{"compound": "a 4-atom Rh cluster on monolayer MoS2", "system": "unreacted with the surface", "method": "r²SCAN+rVV10", "remark": "this method missed its lab check", "energy of the heaped or upright form less the flat-lying form [eV]": -0.42}
{"compound": "Pd_3 on hydroxylated α-Al2O3(0001) (15.3 bridging OH nm⁻²)", "system": "no reaction with the surface", "method": "rev-vdW-DF2", "remark": "the same calculation in r2SCAN+rVV10 missed its lab check; the flat form isn't level", "energy of the heaped or upright form less the flat-lying form [eV]": -0.24}
{"compound": "Mo_2 adsorbed on O-for-N substituted TiN(111) (the next N layer fully replaced by O)", "system": "no reaction with the surface", "method": "r²SCAN+rVV10", "remark": "this method missed its lab check; an idealized termination", "energy of the heaped or upright form less the flat-lying form [eV]": 0.64}
{"compound": "4-atom aluminum cluster adsorbed on θ-TaN(0001) whose next N sites are all filled by NH", "system": "no reaction with the surface", "method": "r²SCAN+rVV10", "remark": "this method missed its lab check; rests on an intact structure that is metastable against reacting with the surface; the program warned about an electronic state; the slab's magnetism may be an artefact; an idealized termination", "energy of the heaped or upright form less the flat-lying form [eV]": -1.24}
{"compound": "a 6-atom Sb cluster on α-cristobalite SiO2(101) with 4.9 single silanols per nm²", "system": "unreacted with the surface", "method": "rev-vdW-DF2", "remark": "the same calculation in r2SCAN+rVV10 missed its lab check; the flat form isn't level", "energy of the heaped or upright form less the flat-lying form [eV]": -1.73}
{"compound": "Ti cluster of 4 atoms on the Si(111) surface, each top Si site bearing a single CH3", "system": "no reaction with the surface", "method": "rev-vdW-DF2", "remark": "the same calculation in r2SCAN+rVV10 missed its lab check; a much lower form may have been missed; rests on an intact structure that is metastable against reacting with the surface; the flat form may be barely stable, or a saddle", "energy of the heaped or upright form less the flat-lying form [eV]": -2.56}
{"compound": "Ir_2 cluster adsorbed on Ta(110)", "system": "no reaction with the surface", "method": "r²SCAN+rVV10", "remark": "this method missed its lab check", "energy of the heaped or upright form less the flat-lying form [eV]": 5.19}
{"compound": "Pt_4 supported on single-layer h-BN", "system": "no reaction with the surface", "method": "rev-vdW-DF2", "remark": "the same calculation in r2SCAN+rVV10 missed its lab check; a much lower form may have been missed; the flat form may be barely stable, or a saddle", "energy of the heaped or upright form less the flat-lying form [eV]": -2.12}
{"compound": "Rh_2 cluster adsorbed on Ru(0001)", "system": "no reaction with the surface", "method": "RPBE", "remark": "the same calculation in r2SCAN+rVV10 missed its lab check", "energy of the heaped or upright form less the flat-lying form [eV]": 2.64}